CsCm₂Br₆ in P3̄1m
functional: r2SCAN+rVV10
nearest-neighbour distance d(Cm–Br): 2.92 Å
Cs–Br nearest-neighbor distance: 3.55 Å

Sr₂UNpN₆ (strontium uranium neptunium nitride) in C2/m
functional: DFT-r2SCAN
Np–N nearest-neighbor distance: 1.92 Å
U–N nearest-neighbor distance: 2.06 Å
Sr–N nearest-neighbor distance: 2.70 Å